Simulation summary

* an isolated pair of neutral O and Au atoms, lowest electronic state found, relative to the separate atoms: scalar-relativistic CCSD(T) (remark: not checked against measurements) E_int at R = 1.8 Å -1.911 eV
* P42/nmc tetragonal ZrO2 containing 18.8% silicon on the metal sites, fully relaxed Zr26Si6O64 supercell, one special quasi-random structure: r2SCAN+rVV10 (remark: the tetragonal cell is distorted, and is tetragonal only on average) effective coordination number of Si 4.1, mean Si bond length 1.678 Å, effective coordination number of Zr 6.3, mean Zr bond length 2.129 Å, effective coordination number of O 2.4, mean O bond length 1.961 Å
* (-111)-oriented monoclinic HfO2 after surface hydroxylation (2.3 × 10¹⁴ terminal and 2.3 × 10¹⁴ bridging OH groups/cm²), Hf atom (in C3H8HfN; bonded to N, and to 3 O of the surface) of the adsorbed product of the step O-H* + (O)2Hf(NEtMe)2* → (O)3Hf(NEtMe)* + HNEtMe (earlier: Hf(NEtMe)4 binds at O-H and loses NEtMe as HNEtMe, then the grafted group loses NEtMe as HNEtMe to another O-H), areal coverage of 0.76 per square nanometer: r2SCAN on r2SCAN+rVV10 geometries (remark: the product may have lower forms) Bader charge on Hf in the ground state 2.42 e, q_Bader(Hf) with the core hole (hole charge included) 2.51 e, Bader electrons gained by the adsorbate upon core-hole creation (overestimates the charge transfer) 0.58
* the gas-phase dissociation MoF2(OH) → MoF(OH) + F: PBE0-D3(BJ)//ωB97X-D3(BJ) (remark: not checked against measurements) bond dissociation energy (BDE) at 0 K 5.39 eV
* H2O adsorbed on Sc/Si-terminated ScSi(010) (axes c < a < b): rev-vdW-DF2 ΔZPE of adsorption 0.06 eV, adsorbate net charge from Bader charge analysis -0.09 e, ΔWF on adsorption, 1.16 nm² per adsorbate -0.08 eV, largest harmonic frequency of the adsorbed species 3532 cm⁻¹
* methylated amorphous SiO2 with 2.8 Si-CH3/nm² and 1.4 OH/nm² (model of SiOCH), reaction O-H* + Ru(EtCp)(dmpd) → O-Ru(EtCp)* + Hdmpd (Ru(EtCp)(dmpd) = (2,4-dimethylpentadienyl)(ethylcyclopentadienyl)ruthenium) at a full inhibitor layer of bis(dimethylamino)dimethylsilane (bound by SiMe2(NMe2)2 + H* → SiC4H12N* + C2H7N; 0.7 per nm²), A = 1.45 nm², P = 10 Pa: transition-state theory on HSE06-D3(BJ)//r2SCAN+rVV10 (remark: not checked against measurements; from a constrained structure, not a true saddle; one patch of a glass that a learned potential made; the slab may have a lower form; the top may be a constrained point on the way into the layer; with estimated vibrations) Arrhenius activation energy of the reaction from the adsorbed state at 250 °C 1.96 eV, log10 of the forward rate constant from the adsorbed state (s⁻¹) at 250 °C -5.1, log k_b (base 10, backward reaction, s⁻¹) at 250 °C 5.8, log10 γ (γ = reaction probability per collision) at 250 °C -17.2
* gaseous AlH(vinyl), name: hydrido(vinyl)aluminium: ωB97M-V//ωB97X-D3(BJ) (remark: not checked against measurements) VIE 7.31 eV, adiabatic IE 6.50 eV, vertical EA 0.69 eV, adiabatic electron affinity (AEA) 1.13 eV, vertical detachment energy (VDE) of the anion 1.42 eV
* anatase-type TiO2 doped with 2 Ti-site In and 2 O-site F per 8 formula units, most stable ordering identified (P-421m), optimized at zero stress, undistorted anatase axes labeled so that a ≤ b: DFT (LDA) (remark: the same calculation in PBEsol on the r2SCAN+rVV10 structure missed its lab check) a-axis high-frequency permittivity ε_∞ 5.58, ion-clamped dielectric constant along b 5.58, high-frequency dielectric constant along c 5.51
* cassiterite (O2Sn), Ga atom occupying a Sn lattice site (Ga_{Sn}), charge +1, spin 1, about C2v symmetry, nucleus: O with 2 Sn at 2.19 Å and 1 Ga at 2.21 Å, with the most spin, mean of 2 alike: DD-PBE0 on HSE06 geometries isotropic hyperfine parameter a for ¹⁷O -25.8 MHz, axial component of the ¹⁷O hyperfine tensor, (A∥ − A_iso)/2 -66.3 MHz, nuclear quadrupole coupling constant of ¹⁷O -13.5 MHz, site spin magnetisation (Voronoi-cell integration) 0.907 electrons
* surface reaction Ir(cyclo[C(CHCH3)CHCHCHCH])(ads) → Ir(ads) + cyclo[C(CHCH3)CHCHCHCH](ads) on IrAl(110) (Al/Ir termination): RPBE//rev-vdW-DF2 (remark: this method puts whole depositions too far uphill) reaction energy for separately adsorbed reactants and products 0.82 eV
* Ta(CH3OH)(CH3O)(NH) on N-terminated ε-TaN(10-11): rev-vdW-DF2 minimum adsorbate–surface Ta–N distance 2.13 Å, nearest-neighbor distance from adsorbate Ta to surface Ta 2.72 Å, minimum adsorbate–surface O–Ta distance 2.15 Å, minimum adsorbate–surface N–Ta distance 2.17 Å, longest Ta-O bond length in the adsorbate 2.13 Å, longest C-O bond length in the adsorbate 1.46 Å
* AlB2-type B2Zr: RPBE + Boltzmann transport with electron-phonon scattering (remark: the same calculation in r2SCAN missed its lab check on Hall coefficients for a constant mean free path) ordinary low-field Hall coefficient R_H for B ∥ a at 295 K (negative for electrons) -24.5 ×10⁻¹⁰ m³/C, normal Hall coefficient at 295 K in a weak magnetic field parallel to c (negative for n-type conduction) -14.2 ×10⁻¹⁰ m³/C, direction-averaged ordinary low-field Hall coefficient R_H at 295 K (negative for electrons) -21.1 ×10⁻¹⁰ m³/C, 295 K Hall mobility calculated from directional means (phonon scattering only) 400 cm²/(V s)
* the gas-phase reaction cyclo[C(CH(CH3)2)CH2CH2CH(CH3)CH2CH] → cyclo[C(CHCH3)CH2CH2CH(CH3)CH2CH] + CH3: a collision-limit estimate on ωB97M-V//PBE0-D3(BJ) with Lindemann falloff (remark: not checked against measurements) log10 of an upper bound on the rate constant in s⁻¹ at 300 °C, in 100 Pa of N2 -9.0
* amorphous indium gallium zinc oxide with an atomic ratio of In:Ga:Zn = 1:1:4, O atom (neighbours Zn at 1.92 Å (which has 4 O), Zn at 2.00 Å (4 O), Zn at 2.01 Å (4 O), Zn at 2.05 Å (4 O); 2.42 Å from the defect) at an O vacancy (charge +2; the missing O was bonded to 1 Ga and 3 Zn; nearest metals Zn at 2.2 Å, Zn at 2.4 Å, Ga at 2.4 Å, Zn at 2.6 Å and Ga at 3.1 Å): HSE06 on r2SCAN geometries (remark: such values missed their lab check; a learned potential made the glass) ¹⁷O quadrupolar coupling constant C_Q -1.47 MHz, quadrupolar asymmetry 0.43
* 180° domain wall parallel to (10-10) in Al0.667Ca0.167Si0.167N (wurtzite, P6_3mc), IDB* boundary (zigzag), random-alloy model with 216 sites, one configuration only: LDA on r2SCAN+rVV10 geometries (remark: not checked against measurements; a lower form on the path isn't counted) domain-wall energy 159 mJ/m², average barrier to domain-wall displacement by one step with the wall constrained to stay planar 485 mJ/m²
* gas-phase reaction SiI3CH3 → CH3 + SiI3: ωB97M(2)//PBE0-D3(BJ) (remark: not checked against measurements) enthalpy change for the reaction at 298 K 362.8 kJ/mol